Simulation summary

GGA-PBE predicts that KLiO (C2/c) has an enthalpy of formation of -1.40 eV/atom.
r²SCAN gives tetragonal cesium silver manganese fluoride (Cs₂AgMnF₆) (No. 139) an enthalpy of formation of -2.67 eV/atom.
r²SCAN gives lanthanum zinc titanate (R$\bar{3}$) an enthalpy of formation of -3.26 eV/atom.
HSEsol gives CaMgPoTe (I2$_1$2$_1$2$_1$) an enthalpy of formation of -1.14 eV/atom.